First-principles data

Calculations on the (001) surface of KInS (Cmcm) (6.0 Å film) with DFT (PBEsol) yield an electron affinity of 2.4 eV. Calculations on triclinic LiC$_2$HO$_2$(010) (P$\bar{1}$) (14.1 Å thick film) with r2SCAN meta-GGA yield an electron affinity of 3.2 eV. With DFT (PBEsol), we obtain for the (010) surface of MgCd2SSe2 (Imm2) (12.6 Å film) an electron affinity of 4.4 eV. Calculations on orthorhombic VNbO$_4$(100) (Cmm2) (6.6 Å thick film) with HSE06 hybrid DFT (remark: doubtful) yield an electron affinity of 4.6 eV. Calculations on orthorhombic ordered In$_{0.8}$Al$_{0.2}$P$_{0.8}$Sb$_{0.2}$(100) (Imm2) (8.4 Å thick film) with HSE06 hybrid DFT yield an electron affinity of 3.7 eV. Calculations on a sheet of HfSnSe4 (P21/m) (1 layer) with HSEsol yield an electron affinity of 5.1 eV. With HISS, we obtain for the (001) surface of RhNbO4 (P2/c) (5.1 Å film) an electron affinity of 4.6 eV. Calculations on a neutral Sn-on-Ge antisite in a sheet of Ge$_2$SnF$_8$ (33-atom simulation cell) with r2SCAN+rVV10 (remark: doubtful) yield an electron affinity of 3.0 eV. Calculations on tetragonal MgAg$_2$GeSe$_4$(100) (I$\bar{4}$) (11.9 Å thick film) with DFT-LDA yield an electron affinity of 5.2 eV. Calculations on the (010) surface of PbSO3 (P21/m) (10.6 Å film) with revTPSS yield an electron affinity of 2.8 eV. With DFT (PBEsol), we obtain for a (11-20) film of In4NP3 (about 10 Å thick, with Sb for the outermost P) an electron affinity of 4.3 eV. With HSE06 hybrid DFT, we obtain for rhombohedral AcOH(10$\bar{1}$0) (R$\bar{3}$m) (7.2 Å thick film) an electron affinity of 1.6 eV. With DFT (PBEsol), we obtain for the (100) surface of MgNb2S4 (Pnnm) (5.7 Å film) an electron affinity of 3.8 eV. With TASK, we obtain for tetragonal YAgSe$_2$(100) (P$\bar{4}$2$_1$m) (6.6 Å thick film) an electron affinity of 3.1 eV. With LAK, we obtain for rhombohedral ordered Mg$_{0.4}$Cd$_{0.6}$S$_{0.2}$Se$_{0.8}$(11$\bar{2}$0) (R3m) (8.4 Å thick film) an electron affinity of 3.7 eV. With GAM, we obtain for rhombohedral ordered In$_{0.5}$Ga$_{0.5}$F$_3$(11$\bar{2}$0) (R$\bar{3}$) (7.8 Å thick film) an electron affinity of 5.9 eV.